Calculated properties

Within r²SCAN, a (210)-oriented surface of NaCl-type mercury selenide (outermost layer half a layer of HgSe, subsurface HgSe) is found to have a WF of 5.1 eV.

The (111) surface of LaFe4Sb12 (space group Im-3) (ending in 3 Sb over LaSb6) was studied in r²SCAN, where its WF equals 4.4 eV.

Within r²SCAN, a (10-11)-oriented surface of HfZrAu2Ga2 (space group P-6m2) (outermost layer half a layer of Au, subsurface Ga) is found to have a WF of 4.1 eV.

Within r²SCAN, a (101)-oriented surface of YNi2Si2 (space group I4/mmm) (outermost layer half a layer of Y, subsurface Ni) is found to have a WF of 3.3 eV.

The (0001) surface of YPt2Sn (space group P63/mmc) (ending in Pt over Sn) was studied in r²SCAN, where its WF equals 4.6 eV.

A (001)-oriented surface of YRh2B2C (space group I4/mmm) (outermost layer B, subsurface 2 Rh) was studied in r²SCAN, where its WF equals 5.6 eV.

Within r²SCAN, a (201)-oriented surface of Cu7Ag (space group Cmmm) (outermost layer Cu7Ag, subsurface Cu7Ag) is found to have a WF of 4.8 eV.

Within r²SCAN, a (10-2)-oriented surface of Magnéli phase V5O9 (space group P-1) (outermost layer 2 O, subsurface 2 O and O) is found to have a WF of 5.4 eV.

Within r²SCAN, a (10-11)-oriented surface of CaYPd4In2 (space group P-6m2) (outermost layer Ca, subsurface Pd) is found to have a WF of 3.0 eV.

A (10-10)-oriented surface of BaPd3Cu2 (space group P6/mmm) (outermost layer half a layer of BaPd, subsurface Cu) was studied in r²SCAN, where its WF equals 2.5 eV.

The (101) surface of Ti2V2GeSi (space group P4mm) (ending in half a plane of Ti over V) was studied in r²SCAN, where its WF equals 3.4 eV.

A (001)-oriented surface of Ge2Te2S (space group Cmc21) (outermost layer Te (out of TeS), subsurface Ge) was studied in r2SCAN+rVV10, where its WF equals 4.9 eV.